{"compound": "Ca8Ru3N8", "space_group": "C2/m", "method": "r2SCAN", "mean Bader basin volume (Ca) [Å³]": 13.0, "mean Bader basin volume (Ru) [Å³]": 24.1, "mean Bader basin volume (N) [Å³]": 16.9}
{"compound": "C2H6BiN9OS", "space_group": "P-1, #2", "method": "r2SCAN with spin–orbit coupling", "valence spin splitting [meV]": 0.00, "valence spin splitting coefficient α [eV Å]": 0.00, "conduction spin splitting [meV]": 0.00, "conduction spin splitting coefficient α [eV Å]": 0.00}